Crystal & Space group & Method & Plasma frequency [eV] & Rms Fermi velocity [×10⁵ m/s] & Resistivity times mean free path [×10⁻¹⁶ Ω m²] & Lowest plasma frequency [eV] & Highest plasma frequency [eV] & Resistivity times mean free path along best axis [×10⁻¹⁶ Ω m²] \\
\hline
Sc$_{5}$AlSb$_{2}$ & I4/mcm, tetragonal & r2SCAN & 2.10 & 2.43 & 29.5 & 1.49 & 2.96 & 15.7 \\